DFT results

Crystal  Space group  Method  Result
triclinic La3NiGeS7  P1  DFT-r2SCAN  hole effective mass m_h* at 3° from [010] 11 m_0
tetragonal MgInAlS4  I-4  DFT-r2SCAN  hole eff. mass (ab plane) 2.4 m_0; hole mass parallel to the c-axis 3.4 m_0
monoclinic InCr5Se8  C2/m  DFT-r2SCAN  hole effective mass at 16° from [10−1] 0.65 m_0; effective mass of holes in the b direction 2.2 m_0; hole effective mass at 24° from [101] 5.3 m_0
orthorhombic KSrAs  Pnma  r2SCAN+rVV10  effective mass of holes in the b direction 2.5 m_0; hole mass parallel to the c-axis 3.7 m_0; effective hole mass parallel to a 7.4 m_0
MgB2S4  P21/c  DFT-r2SCAN  effective mass of holes in the b direction 0.83 m_0; hole effective mass at 12° from [101] 1.8 m_0; hole effective mass at 13° from [10−1] 3.4 m_0
Mg30CdZnO32  P4/mmm  DFT-r2SCAN  hole eff. mass (ab plane) 1.8 m_0
monoclinic C13H10FNO  P21  r2SCAN+rVV10  effective mass of holes in the b direction 1.1 m_0; hole eff. mass (3° from bc-plane normal) 9.6 m_0; m_h at 3° to [001] 34 m_0
rhombohedral K2ZrTe3O12  R-3m  DFT-r2SCAN  hole eff. mass (ab plane) 6.1 m_0; hole mass parallel to the c-axis 1.4 m_0
Ba2BeAs2  Ibam  r2SCAN+rVV10  hole mass parallel to the c-axis 0.18 m_0; effective hole mass parallel to a 1.4 m_0; effective mass of holes in the b direction 40 m_0
trigonal LiAgHfCl6  P-31c  DFT-r2SCAN  hole eff. mass (ab plane) 2.0 m_0; hole mass parallel to the c-axis 1.7 m_0
trigonal Cs2Gd2TeS3  P3m1  r2SCAN+rVV10  hole eff. mass (ab plane) 0.57 m_0
monoclinic K2NpTe3  C2/m  r2SCAN+rVV10  hole eff. mass (7° from bc-plane normal) 4.3 m_0; m_h at 7° to [001] 5.7 m_0; effective mass of holes in the b direction 6.7 m_0
C22H16N2O2  P-1  r2SCAN+rVV10  hole effective mass at 3° from the a axis 5.0 m_0; m_h at 10° to [001] 32 m_0
monoclinic Na3Np2TaN6  C2/m  DFT-r2SCAN  effective mass of holes in the b direction 1.8 m_0; effective hole mass parallel to a 4.0 m_0
monoclinic ScAm2TaO6  P21/c  DFT-r2SCAN  hole effective mass at 2° from the a axis 5.3 m_0; m_h* (2° from c*) 13 m_0; effective mass of holes in the b direction 17 m_0
triclinic C26H28Cl2CuN4O8  P-1  r2SCAN+rVV10  effective mass of holes in the b direction 3.5 m_0
trigonal Sb3SeBr7  P3m1  r2SCAN+rVV10  hole eff. mass (ab plane) 2.0 m_0; hole mass parallel to the c-axis 8.4 m_0
RbPdInCl6  P312  r2SCAN+rVV10  hole eff. mass (ab plane) 24 m_0
tetragonal Ag2CdSiSe4  I-42m  r2SCAN+rVV10  hole eff. mass (ab plane) 0.63 m_0; hole mass parallel to the c-axis 21 m_0
Sr4Mn3O10  Cmce  r2SCAN+U  effective hole mass parallel to a 9.4 m_0; hole mass parallel to the c-axis 28 m_0
trigonal CaRhTeO6  P-31c  DFT-r2SCAN  hole eff. mass (ab plane) 3.0 m_0; hole mass parallel to the c-axis 10 m_0
monoclinic CrCl3·6H2O  C2/c  r2SCAN+U+rVV10  hole mass parallel to the c-axis 6.8 m_0; effective mass of holes in the b direction 15 m_0; m_h* (⊥ bc plane) 22 m_0
rhombohedral Fe2Cr(PO4)3  R-3c  r2SCAN+U  hole eff. mass (ab plane) 7.2 m_0; hole mass parallel to the c-axis 6.5 m_0
monoclinic GdAt2Br  C2/m  r2SCAN+rVV10  hole effective mass at 2° from [101] 0.49 m_0; effective mass of holes in the b direction 1.6 m_0; hole effective mass at 4° from [10−1] 1.9 m_0